Ta₆CN₂ in P3̄1m, No. 162, O incorporated on the N sublattice, 1 in 6
functional: SevenNet-l3i5 (machine-learned potential)
substitution energy: 0.12 eV